Simulation summary

crystal & space group & system & theory & result \\
\hline
GaNb$_{3}$O$_{9}$ & Pmc2$_{1}$ & interstitial fluorine atom & r2SCAN, against HSE06's band edges & position of the defect's donor level below E$_{CBM}$ 2.04 eV; trap depth of the deepest defect level, relative to the nearest band edge 2.00 eV; acceptor level above the VBM 2.00 eV \\
V2C & Pbcn & - & r2SCAN with the RPA's correction & average vacancy-set energy with RPA correction 3.32 eV \\